Zn25.2Ge8.2In5.6Ga4.3O56.6 glass was studied in r2SCAN (remark: a learned potential made the glass), where its zero-frequency dielectric constant equals 13.8.

La36.1Sr4.9O59 glass was studied in r2SCAN with HSE06's shift (remark: a learned potential made the glass), where its calculated optical band gap (Tauc) equals 4.72 eV and its n (λ = 633 nm) equals 2.030.

Within r2SCAN+rVV10, Ti14.4Nb13.5Ta2.8O69.4 glass (remark: a learned potential made the glass) is found to have a density of 4.650 g cm⁻³, a Young's modulus of 92.8 GPa, a mean cation coordination number of 5.70, a bond length averaged over all bonds of 1.954 Å and an E_form of -3.05 eV/atom.

La17.2Ti11.2Nb6.7O64.9 glass was studied in r2SCAN with HSE06's shift (remark: a learned potential made the glass), where its calculated optical band gap (Tauc) equals 4.60 eV and its n (λ = 633 nm) equals 2.145.

silicon-oxygen glass (94 at.% Si and 6 at.% O, density 2.232 g/cm³) was studied in r2SCAN (remark: a learned potential made the glass), where its zero-frequency dielectric constant equals 14.7.

germanium-tellurium-selenium glass (39 at.% Ge, 13 at.% Te and 48 at.% Se) was studied in r2SCAN+rVV10 (remark: a learned potential made the glass), where its density equals 4.640 g cm⁻³, its Young's modulus equals 22.7 GPa, its average coordination number equals 2.75, its bond length averaged over all bonds equals 2.459 Å and its E_form equals -0.130 eV/atom.

Within r2SCAN+rVV10, germanium-tellurium-selenium glass (30 at.% Ge, 53 at.% Te and 17 at.% Se) (remark: a learned potential made the glass) is found to have a density of 5.129 g cm⁻³, a Young's modulus of 19.3 GPa, an average coordination number of 2.66, a bond length averaged over all bonds of 2.598 Å and an E_form of -0.000605 eV/atom.

amorphous Mg50Si50 oxynitride with 21% N was studied in HSE06 (remark: a learned potential made the glass), where its calculated gap with tail states equals 4.29 eV.

Si27.3Zr6O66.7 glass was studied in r2SCAN+rVV10 (remark: a learned potential made the glass), where its density equals 2.695 g cm⁻³, its Young's modulus equals 65.0 GPa, its mean cation coordination number equals 4.19, its bond length averaged over all bonds equals 1.705 Å and its E_form equals -3.06 eV/atom.

germanium-silicon-arsenic-selenium glass (16 at.% Ge, 7 at.% Si, 9 at.% As and 68 at.% Se) was studied in r2SCAN with HSE06's shift (remark: a learned potential made the glass), where its n (λ = 1550 nm) equals 2.394.

Within r2SCAN with HSE06's shift, Ta16.2Ti14.4O69.4 glass (remark: a learned potential made the glass) is found to have a calculated optical band gap (Tauc) of 4.27 eV and a n (λ = 633 nm) of 2.223.

Al15.8Si14.3Hf7.5O53.1N9.4 glass was studied in r2SCAN+rVV10 (remark: a learned potential made the glass), where its density equals 4.361 g cm⁻³, its Young's modulus equals 126 GPa, its mean cation coordination number equals 4.57, its bond length averaged over all bonds equals 1.839 Å and its E_form equals -2.87 eV/atom.

gallium-arsenic-selenium glass (8 at.% Ga, 12 at.% As and 80 at.% Se) was studied in r2SCAN+rVV10 (remark: a learned potential made the glass), where its density equals 4.391 g cm⁻³, its Young's modulus equals 14.9 GPa, its average coordination number equals 2.33, its bond length averaged over all bonds equals 2.397 Å and its E_form equals -0.0699 eV/atom.

Zn16.4In12.7Sn11.9O59.1 glass was studied in r2SCAN (remark: a learned potential made the glass), where its zero-frequency dielectric constant equals 15.6.

Within r2SCAN with HSE06's shift, Si28.8Ca6.8O64.4 glass (remark: a learned potential made the glass) is found to have a calculated optical band gap (Tauc) of 7.02 eV and a n (λ = 633 nm) of 1.515.

Within r2SCAN with HSE06's shift, In21Si10.3Zr5.5O63.2 glass (remark: a learned potential made the glass) is found to have a calculated optical band gap (Tauc) of 3.56 eV and a n (λ = 633 nm) of 1.920.

Al33.3Mg5.8Sr2.5O58.3 glass was studied in r2SCAN+rVV10 (remark: a learned potential made the glass), where its density equals 3.199 g cm⁻³, its Young's modulus equals 137 GPa, its mean cation coordination number equals 4.66, its bond length averaged over all bonds equals 1.909 Å and its E_form equals -3.20 eV/atom.

Within r2SCAN, Si19.2P8.8Al4.6O67.4 glass (remark: a learned potential made the glass) is found to have a zero-frequency dielectric constant of 4.15.

Si21.2Na12.7Al6.9O59.2 glass was studied in r2SCAN+rVV10 (remark: a learned potential made the glass), where its density equals 2.376 g cm⁻³, its Young's modulus equals 59.1 GPa, its mean cation coordination number equals 4.39, its bond length averaged over all bonds equals 1.945 Å and its E_form equals -2.89 eV/atom.

antimony-phosphorus-tellurium glass (39 at.% Sb, 11 at.% P and 50 at.% Te) was studied in r2SCAN+rVV10 (remark: a learned potential made the glass), where its density equals 5.650 g cm⁻³, its Young's modulus equals 22.3 GPa, its average coordination number equals 2.66, its bond length averaged over all bonds equals 2.809 Å and its E_form equals 0.0253 eV/atom.

Within r2SCAN, nickel-niobium glass (58 at.% Ni and 42 at.% Nb) (remark: a learned potential made the glass) is found to have a density of 8.868 g cm⁻³, an average coordination number of 12.3, a bond length averaged over all bonds of 2.693 Å and an E_form of -0.105 eV/atom.

antimony-tellurium glass (42 at.% Sb and 58 at.% Te) was studied in r2SCAN+rVV10 (remark: a learned potential made the glass), where its density equals 5.849 g cm⁻³, its Young's modulus equals 20.2 GPa, its average coordination number equals 2.62, its bond length averaged over all bonds equals 2.890 Å and its E_form equals 0.00285 eV/atom.

Si28.2Al6.2O65.6 glass was studied in r2SCAN (remark: a learned potential made the glass), where its calculated gap with tail states equals 5.20 eV.

Within r2SCAN, Al27B7.3Zr5.1Si3.4O34.3N22.9 glass (remark: a learned potential made the glass) is found to have a zero-frequency dielectric constant of 10.6.